First-principles data

[vdW-DF2] C2H5OH adsorbed on bare Co(0001), coverage 1.19 × 10¹⁴ cm⁻², molecular state: length of the shortest adsorbate-to-surface O-Co bond = 2.27 Å